Computed values

At the optB86b-vdW+SOC level, Mn2N (space group #58) shows a total magnetic moment per atom of 1.37 μ_B/atom.
According to HSEsol, Mn3PtNi2 (space group #51) has a total magnetic moment per atom of 2.33 μ_B/atom.
At the PBEsol level, U2NiZnSn2 (space group #187) (+3% biaxial strain in the (0001) plane, other dimensions held) shows a total magnetic moment per atom of 0.89 μ_B/atom.
According to OFR2, MnNi7 (space group Fm-3m) (at 4 GPa) has a total magnetic moment per atom of 0.98 μ_B/atom.
According to HSE06, Rh4PtNi (space group #6) has a total magnetic moment per atom of 1.17 μ_B/atom.
At the PBEsol level, VSe (space group #194) (-1% biaxial strain in the (0001) plane) (remark: not the ground state) shows a total magnetic moment per atom of 0.98 μ_B/atom.
At the mTASK level, Cr5Ru3 (space group Cmmm) (remark: doubtful) shows a total magnetic moment per atom of 1.77 μ_B/atom.
At the r²SCAN level, Y2MnAl4Ge2 (space group #139) shows a total magnetic moment per atom of 0.19 μ_B/atom.
At the HSE06 level, Fe7Co2Al3 (space group Cm) shows a total magnetic moment per atom of 1.84 μ_B/atom.
At the PBEsol level, Co7Cu (space group #225) shows a total magnetic moment per atom of 1.38 μ_B/atom.
According to HSE06, Mn2NiSn3 (space group #65) has a total magnetic moment per atom of 1.36 μ_B/atom.
According to PBEsol+SOC, CaCo2P2 (space group #139) has a total magnetic moment per atom of 0.21 μ_B/atom.